First-principles data

## reaction HfCp2(NH)* → HfCp2* + NH* on Hf/N-terminated HfN(100)
harmonic transition-state theory on optB88-vdW//rev-vdW-DF2 results
remark: the same calculation in rev-vdW-DF2 missed its lab check on barriers; an adsorbate's ring lies on the surface, and has nearly left its metal; the barrier may be far too high, as the path may not begin at the reactant's lowest pose
log10 k_fwd (s⁻¹) at 200 °C: -10.5
log10 k_fwd (s⁻¹) at 300 °C: -6.5
log10 k_fwd (s⁻¹) at 400 °C: -3.6